B1WC run on CdZn2S3 in R3m, Hg substituting for Zn (site 1 of 2), 1 in 8 finished: theoretical widest DOS gap near the Fermi level EF = 2.305 eV, theoretical electronic gap between occupied and empty levels = 2.305 eV
WC run on SrMg4Y3 in P4/mmm, Cd substituting for Mg, 1 in 16 finished: density of states N(E) averaged over approximately EF ± 0.4 eV = 1.016 states/eV per atom
HSE06 run on orthorhombic BaCaAu10 in Pmmm, no. 47, neutral Au monovacancy (site 1 of 5), 24-atom host supercell finished: density of states N(E) averaged over approximately EF ± 0.4 eV = 0.289 states/eV per atom
r²SCAN run on monoclinic MgHgZn6S4Te4 in Pm, no. 6 (remark: doubtful: it includes the strain energy of another functional's geometry) finished: mixing enthalpy with respect to R3m MgZn3S2Te2 and R3m HgZn3S2Te2 = -1.802 meV atom⁻¹
HSE06 run on hexagonal Sc2NbB6 in P6/mmm, no. 191 finished: theoretical Eg = 0.00 eV
r²SCAN run on Mg2Au4AgZn in P4/mmm, neutral Ag-on-Au antisite, 32-atom cell finished: average displacement of first-nearest-neighbor atoms away from the defect site = 0.004 Å, maximum change in position of a host atom = 0.060 Å
MS-B86bl run on cubic ScTaFe4 in F-43m, no. 216, Nb dopant on a Ta site, 1/4 substitution (remark: doubtful: it includes the strain energy of another functional's geometry) finished: ΔE_sub = 0.08 eV
r²SCAN+SOC run on orthorhombic Ti2GaGe3 in Amm2, no. 38, neutral Ga monovacancy, 54-atom host supercell finished: density of states N(E) averaged over approximately EF ± 0.4 eV = 0.376 states/eV per atom
r²SCAN run on rhombohedral MgV2ZrO6 in R3, no. 146 finished: lattice parameter a = 5.171 Å, c lattice constant = 13.91 Å
PBEsol run on monoclinic HfTa7C8 in P2/m, no. 10, neutral Hf-on-Ta antisite (site 1 of 5), 32-atom cell, chemical potentials of the pure elements finished: defect formation enthalpy ΔHf = -0.81 eV
HSE06+D3(BJ) run on orthorhombic NbMo2ReS8 in Imm2, no. 44 finished: theoretical widest DOS gap near the Fermi level EF = 1.210 eV, theoretical electronic gap between occupied and empty levels = 1.210 eV
r²SCAN+D3(BJ) run on In6GaP3As4 in R3m, Ge substituting for In (site 3 of 6), 5.56% Ge (remark: doubtful) finished: net spin magnetisation per cell = 0.378 Bohr magnetons, largest local spin magnetic moment μ_spin = 0.055 Bohr magnetons
r²SCAN run on trigonal Sr3As2 in P-3m1, no. 164 (remark: doubtful: it relaxed to a cell whose proportions differ from the given one's by over 8%) finished: electron band mass = 0.61 m_e
HSE06 run on Ta5W3 in R32 finished: theoretical Eg = 0.00 eV
HSE06 run on tetragonal Ca2LaZn3(110) surface in P4/mmm, no. 123, thickness t = 10.2 Å finished: density of states N(E) averaged over approximately EF ± 0.2 eV = 0.701 states/eV per atom
PET-MAD-S 1.6 (machine-learned potential) run on monoclinic Zn3SbI3 in Pm, no. 6, Ge dopant on a Sb site, 1/4 substitution finished: ΔE_sub = 1.12 eV